| compound | symmetry | case | theory | OH adsorption energy (BEEF-vdW) [eV] | OOH adsorption energy (BEEF-vdW) [eV] | BEEF-vdW adsorption energy of OH relative to that of OOH [eV] |
|---|---|---|---|---|---|---|
| (100)-oriented Au5Ag2CuPt4 surface | Amm2, no. 38 | slab: large | BEEF-vdW, on RPBE's structures | 1.16 | 4.05 | -2.89 |